{"formula": "ThB", "sg": "#63", "xc": "r²SCAN", "ρ [g/cm3]": 9.76, "formation energy with respect to competing phases [meV/atom]": 77, "E_coh [eV/atom]": 6.40, "density of states at the Fermi energy [per eV per atom]": 0.81}
{"formula": "Lu2TeO6", "sg": "#13", "xc": "r²SCAN", "ρ [g/cm3]": 8.72, "formation energy with respect to competing phases [meV/atom]": 20, "E_coh [eV/atom]": 5.84}
{"formula": "Ir3YB2", "sg": "#191", "xc": "PBE", "ρ [g/cm3]": 14.03, "formation energy with respect to competing phases [meV/atom]": -32, "E_coh [eV/atom]": 7.13, "density of states at the Fermi energy [per eV per atom]": 0.33}
{"formula": "Ni2BeF9", "sg": "#1", "xc": "r²SCAN+U", "ρ [g/cm3]": 3.86, "formation energy with respect to competing phases [meV/atom]": 85}